Computed values

ordered TiSi0.875Ge0.125 [C2/m, No. 12], Ga_Si center (site 2 of 5), 1/14 substitution by GGA-PBEsol → average DOS within approximately ±0.4 eV of the Fermi level 0.601 states/eV per atom
rock-salt PbTe [Fm-3m], In substituting for Pb, 1 in 16 by HSEsol → total spin moment per cell 1 μ_B, max. atomic spin moment ms 0.209 μ_B
wurtzite boron nitride, S_N center, 1/18 substitution by r²SCAN → calculated max. energy gap near EF 4.649 eV, calculated energy gap between occupied and unoccupied states 0.000 eV [measured: undoped BN (phase not stated): band gap = 6.4 eV (300 K, indirect)]
iron monoboride (FeB) [Pnma, No. 62], (001) surface plane, 7.9 Å thick film by LDA → work function Φ 5.14 eV [measured: FeB (Pnma): work function = 3.6 eV]
fcc iridium, (110) surface plane, 5.5 Å thick film by GGA-PBE → average nearest-neighbor distance 2.569 Å, slab thickness between the outermost nuclei 3.749 Å, shortest interatomic distance 2.569 Å
In2PBr [Pmn2_1, No. 31], 2D sheet, layer number N = 1 by PBE+D3(BJ) → average nearest-neighbor distance 2.664 Å, distance between the outermost atomic planes 9.515 Å, unit-cell edge length a 3.837 Å, b lattice parameter 5.422 Å
SnSi3C4 [P-43m] by LDA → calculated max. energy gap near EF 1.734 eV, calculated energy gap between occupied and unoccupied states 1.734 eV
Mg2CdO3 [C2/m], (100) surface, 19.8 Å film by GGA-PBEsol → E_vac − E_CBM 3.03 eV
hafnium germanate (HfGeO4) [Cmmm, No. 65] by r²SCAN → hole effective mass (harmonic mean over directions) 1.657 m_0
Ba2CuO3 [Immm, No. 71], (001) surface plane, 19.4 Å thick film by GGA-PBEsol → average nearest-neighbor distance 2.183 Å, slab thickness between the outermost nuclei 16.77 Å, shortest interatomic distance 1.890 Å
In3P2As [P3m1], neutral In-on-P antisite (site 2 of 4), 36-atom cell by PBE+D3(BJ) → calculated energy gap between occupied and unoccupied states 0.000 eV
wurtzite zinc sulfide [P6_3mc, No. 186], (10-10) surface plane, 13.3 Å thick film by HSE06@PBE → calculated energy gap 3.31 eV [measured: bulk ZnS (2H, P63mc): band gap = 3.91 eV (2 K, gap at Gamma)]